compound & symmetry & theory & remark & alloy formation enthalpy from the R$\bar{3}$ parent compounds YAlO$_3$ and YScO$_3$ [meV per atom] \\
\hline
Y2ScAlO6 & R3 & B3LYP & doubtful: it includes the strain energy of another functional's geometry & 17.11 \\